First-principles data

When O4 Sb1 Sm1 (space group P2_1/c, monoclinic) is calculated with r2SCAN, the enthalpy of formation is -2.6 eV atom⁻¹. When I4 Li3 Na1 (space group R-3m, rhombohedral) is calculated with r²SCAN+rVV10, the enthalpy of formation is -1.4 eV atom⁻¹. When I2 Te3 (space group C2/m, monoclinic) is calculated with optB86b-vdW, the mean atomic volume is 39 Å3/atom. We ran r2SCAN on perovskite-type NdRh3B and found that its enthalpy of formation is -0.8 eV atom⁻¹. When Al2 Ca1 P2 (space group R-3m, rhombohedral) is calculated with r²SCAN+rVV10, the mean atomic volume is 21 Å3/atom. When Cd2 In1 Y1 (space group Fm-3m, cubic) is calculated with r2SCAN, the magnetic moment per atom is 0.0 μB/atom. We ran r2SCAN on Al1 O6 Sr2 V1 (space group Fm-3m, cubic) and found that its enthalpy of formation is -3.1 eV atom⁻¹. When Li1 Na1 O4 U1 (space group Pnma, orthorhombic) is calculated with r2SCAN, the enthalpy of formation is -2.9 eV atom⁻¹. When Al2 Ba1 Mg1 Si1 (space group I4mm, tetragonal) is calculated with PBEsol, the calculated bandgap energy is 0.0 eV. When Br3 Ge1 Na1 (space group R-3, rhombohedral) is calculated with r²SCAN+rVV10, the magnetic moment per atom is 0.0 μB/atom. We ran r2SCAN on S4 Sc1 Ta1 (space group I-4, tetragonal) and found that its static dielectric constant is 8. We ran r2SCAN on Mo3 Sc2 Sn4 (space group Immm, orthorhombic) and found that its magnetic moment per atom is 0.0 μB/atom. We ran r2SCAN on Zr3Tc3Si2B (space group P-62m) and found that its density ρ is 7.69 g/cm3, its E_coh per atom is 6.52 eV atom⁻¹ and its DOS at the Fermi level is 0.555 per eV per atom. We ran HSE06 on Ba2 Pb1 (space group Pnma, orthorhombic) and found that its calculated bandgap energy is 0.4 eV. We ran r2SCAN on Ir2 Mg1 Os1 (space group Imm2, orthorhombic) and found that its mean atomic volume is 14 Å3/atom. We ran r²SCAN, for the best-conducting or the mean polarisation on Co1 Ir1 P1 (space group F-43m, cubic) and found that its lowest plasmon energy (best-conducting or mean polarization) is 22.76 eV.